Task: estimate the HSE06 on r²SCAN geometries result for an In atom (bonded to 5 O; 2.87 Å from the defect) at an O vacancy holding one H (charge -1; as H on metal; the missing O was bonded to 2 In and 1 Ga; nearest metals In at 1.4 Å, In at 2.1 Å, Ga at 2.7 Å, Ga at 3.2 Å and Zn at 3.2 Å) in low-density non-crystalline InGaZnO$_{4}$ (mass density 5.53 g/cm³) (remark: such values missed their lab check, which had only other elements; a learned potential made the glass; it may ionize in a larger cell; metals trap two of the electrons, and in HSE06 such forms are almost never as stable as charge +1).
Answer: indium-115 quadrupolar coupling C_Q -92 MHz